At the r²SCAN level, a vanadium dopant on a Si site adjacent to interstitial C in 4H-silicon carbide (4H polytype, +3 charge state, Si site with 4 C neighbors at 1.88–1.89 Å) (remark: such values missed their lab check; the frozen core may make Si's shifts 10 to 20% too large) shows an initial-state Si 2p BE shift vs. pristine bulk (one atom, 2.9 Å from defect center) of 2.07 eV, an initial-state chemical shift of the Si 2p binding energy with respect to the defect-free host, averaged over 2 atoms located 3.0 Å from the center of the defect of 1.35 eV, an initial-state chemical shift of the Si 2p binding energy with respect to the defect-free host, averaged over 2 atoms located 3.2 Å from the center of the defect of 1.46 eV and an initial-state chemical shift of the Si 2p binding energy with respect to the defect-free host, averaged over 2 atoms located 3.3 Å from the center of the defect of 1.15 eV.